First-principles data

According to PBE, a (010)-oriented surface of tungsten palladium silicide (WPdSi) in Pnma (7.3 Å film) has a specific surface energy of 2.0 J m⁻².
According to SevenNet-0 (machine-learned potential), a (001)-oriented surface of ScAlO3 (scandium orthoaluminate) in C2/m (12.8 Å film) has a specific surface energy of 0.9 J m⁻².
According to PET-OMAD-S (machine-learned potential), a (100)-oriented surface of ZrSiSe (zirconium silicon selenide) in P4/nmm (5.4 Å film) has a specific surface energy of 1.8 J m⁻².
According to PBEsol, a (10-10)-oriented surface of C14 Co2Ta (8.1 Å film) has a specific surface energy of 3.1 J m⁻².
According to PBE, the (11-20) surface of Nb2WCN2 in P3m1 (8.8 Å film) has a specific surface energy of 3.0 J m⁻².
At the LDA level, a (010)-oriented surface of Mo3Al intermetallic in Immm (8.8 Å film) (remark: doubtful: it includes the strain energy of another functional's geometry) shows a specific surface energy of 2.7 J m⁻².
At the LDA level, a (010)-oriented surface of monoclinic copper germanium sulphide (5.6 Å film) (remark: doubtful: it includes the strain energy of another functional's geometry) shows a specific surface energy of 0.6 J m⁻².
According to RPBE, a (010)-oriented surface of PbSO3 (lead sulphite) in P21/m (5.3 Å film) (remark: doubtful: it includes the strain energy of another functional's geometry) has a specific surface energy of 0.3 J m⁻².
According to PBE, a (11-20)-oriented surface of ordered Mg0.5Zn0.5O in P3m1 (8.2 Å film) (remark: doubtful: it includes the strain energy of another functional's geometry) has a specific surface energy of 1.3 J m⁻².
According to PBE, a (11-20)-oriented surface of CuZn intermetallic in R-3m (3.9 Å film) (remark: doubtful: it includes the strain energy of another functional's geometry) has a specific surface energy of 1.2 J m⁻².
At the PBEsol level, a (010)-oriented surface of Bi2AgS3Br in P21/m (8.0 Å film) shows a specific surface energy of 0.4 J m⁻².
According to PBE, a (110)-oriented surface of vanadium ruthenium silicide (VRuSi) in F-43m (10.0 Å film) (remark: doubtful: it includes the strain energy of another functional's geometry) has a specific surface energy of 1.9 J m⁻².
At the PET-MAD-S 1.6 (machine-learned potential) level, a (11-20)-oriented surface of ordered Ba0.5Sr0.5FI in R-3m (8.5 Å film) shows a specific surface energy of 0.1 J m⁻².
At the r2SCAN level, a (010)-oriented surface of monoclinic KO3Cl in P21/m (11.2 Å film) shows a specific surface energy of 0.2 J m⁻².
At the PBEsol level, a (100)-oriented surface of SiC (carborundum) in Ama2 (5.7 Å film) shows a specific surface energy of 0.2 J m⁻². When SiC (phase not stated) is measured, the mean surface energy is 2.8 J/m² (ceramic).
According to r2SCAN+rVV10, a (010)-oriented surface of hafnium tin oxide (HfSnO4) in Cmmm (3.5 Å film) has a specific surface energy of 2.4 J m⁻².